Computed values

SevenNet-0 (machine-learned potential) run on Y6AlN7 (space group C2/m) finished: energy of formation = -1.56 eV per atom
PBE+U run on K3TmV2O8 (space group P-3m1) finished: energy of formation = -2.75 eV per atom